Computed values

WN (Pm-3m), Ca migration by the interstitial mechanism by r2SCAN -> Bader charge of Ca (in the lowest state) 1.24 e, magnetic moment of Ca (in the lowest state) 0 μB, relaxation volume (in the lowest state) 10.8 Å³, shortest Ca-N distance (in the lowest state) 2.17 Å